DFT results

Q: What does HSE06-D3//r²SCAN+rVV10 give for SiMe3(NEt2) adsorbed on dried amorphous SiO2, with strained, exposed Si and 1.4 free OH per nm² (molecular adsorption, coverage 0.69 nm⁻²) (remark: the same calculation in r2SCAN+rVV10 missed its lab check; one small patch, and a learned potential made the glass; the surface is metastable, as it has a lower form)?
A: The adsorption energy, negative when adsorption is favourable is -1.67 eV.